WC predicts that a neutral Cs-on-Tl antisite in CsTlBr2 (space group R-3m) (28-atom cell, from the pure elements) (remark: doubtful: it includes the strain energy of another functional's geometry) has an energy of formation of -2.37 eV.
HSE gives a neutral missing Bi atom in BiRh3Mg3 (space group R-3m) (28-atom cell, μi = μi(pure element)) (remark: doubtful: it includes the strain energy of another functional's geometry) an energy of formation of 2.71 eV.
SevenNet-0 (machine-learned potential) predicts that the neutral P self-interstitial in Ba4P2S (space group I41/amd) (28-atom cell, μi = μi(pure element)) has an energy of formation of 0.09 eV.
GGA-PBEsol predicts that a neutral missing S atom (site 2 of 3) in zirconium disulfide (space group C2/m) (supercell size: 36 atoms, chemical potential limit: S-rich) (remark: doubtful: it relaxed to a cell whose proportions differ from the given one's by over 8%) has an energy of formation of 2.94 eV.